Within r2SCAN meta-GGA, Pmmn Cu3Al(100) with one adsorbed Cl atom per cell (92 Å² surface cell, with the a axis shorter than b) is found to have a mean Al–Cl bond distance across the interface between added atoms and substrate of 2.33 Å and a mean Cu–Cl bond distance across the interface between added atoms and substrate of 2.45 Å.

Cl-adsorbed OsAl(110) surface in the CsCl structure, 1 Cl atom per cell (102 Å² surface cell) was studied in r2SCAN meta-GGA (remark: the bare face reconstructs in this cell), where its mean Al–Cl bond distance across the interface between added atoms and substrate equals 2.43 Å and its mean Os–Cl bond distance across the interface between added atoms and substrate equals 2.52 Å.

Within r2SCAN meta-GGA, chlorine adsorption system on fcc aluminum (100) with one adsorbed atom per cell (128 Å² surface cell) is found to have a mean Al–Cl bond distance across the interface between added atoms and substrate of 2.17 Å.